DFT results

Li2HfTeO6 [R3, no. 146] by r2SCAN -> B/G 1.35, v_l 6.52 km/s, v_t 3.98 km/s, Debye velocity 4.40 km/s, Debye temperature 596 K, minimal lattice thermal conductivity (k_min) 1.7 W/(m K)
Ga2Al2Sn [P4/mbm, no. 127] by r2SCAN -> electric field gradient (EFG) V_zz at gallium nuclei -5.40 ×10²¹ V/m², EFG asymmetry parameter η at the Ga site 0.17, absolute value of eQV_zz/h at the gallium nucleus 22.3 MHz, highest-frequency Ga NQR line 11.2 MHz, electric field gradient (EFG) V_zz at aluminum nuclei -0.56 ×10²¹ V/m², EFG asymmetry parameter η at the Al site 0.66